First-principles data

Zr4AuZn5 [C2/m] by r2SCAN => modulus of rigidity (G) 52.5 GPa, Young's modulus E 137 GPa, Poisson ratio 0.31, volumetric mass density 8.25 g/cm³, bulk modulus −V(∂P/∂V) 117 GPa, A^U 0.91